Simulation summary

Formula, Symmetry, Case, Theory, Remark, Result
β-Sn, I41/amd, dilute Ag solute, r2SCAN, it replaces Sn, ΔH_sol (elemental solute reference) 0.36 eV; solute-induced volume change -10.1 Å³ per solute atom; maximum binding energy between the solute and a neighbouring vacancy -0.06 eV
hexagonal Ca5Ir3O12, P-62m, Si at infinite dilution, r2SCAN, it replaces Ir; with a chemical potential of -1.1 eV for the replaced atom, ΔH_sol (elemental solute reference) -6.45 eV
cubic Mn2CoAl, F-43m, Ru at infinite dilution, r2SCAN, it replaces Co; with a chemical potential of -0.51 eV for the replaced atom, ΔH_sol (elemental solute reference) -0.93 eV
WC-type WN, -, P at infinite dilution, r2SCAN, it replaces N; with a chemical potential of -0.94 eV for the replaced atom, ΔH_sol (elemental solute reference) 0.16 eV
rhombohedral Sb4Te3, R-3m, Si at infinite dilution, r2SCAN+rVV10, it replaces Sb; with a chemical potential of 0.0 eV for the replaced atom, ΔH_sol (elemental solute reference) 0.54 eV
Cr2As, P-62m, dilute Ca solute, r2SCAN, it replaces Cr; with a chemical potential of 0.0 eV for the replaced atom, ΔH_sol (elemental solute reference) -1.14 eV
tetragonal CaCo2Ge2, I4/mmm, Hf at infinite dilution, r2SCAN, it replaces Ca; with a chemical potential of -1.58 eV for the replaced atom, ΔH_sol (elemental solute reference) -0.80 eV
Pt, -, Co at infinite dilution, r2SCAN, it replaces Pt, ΔH_sol (elemental solute reference) -0.64 eV; enthalpy of dissolution per solute atom at saturation 0.06 eV; solute-induced volume change -2.6 Å³ per solute atom; impurity moment μ_imp 2.4 μB
beta-WB, Cmcm, dilute O-on-B substitution, r2SCAN, with a chemical potential of -0.66 eV for the replaced atom, ΔH_sol (elemental solute reference) 0.22 eV
eta-carbide-type Ti4Ni2O, -, Co at infinite dilution, r2SCAN, it replaces Ni; with a chemical potential of -0.94 eV for the replaced atom, ΔH_sol (elemental solute reference) -0.57 eV
WC-type MoN, P-6m2, dilute Ba solute on Mo's site, r2SCAN, with a chemical potential of 0.0 eV for the replaced atom, ΔH_sol (elemental solute reference) 4.34 eV
eta2-CuAl, C2/m, dilute Te solute, r2SCAN, it replaces Al; with a chemical potential of -0.26 eV for the replaced atom, ΔH_sol (elemental solute reference) 1.84 eV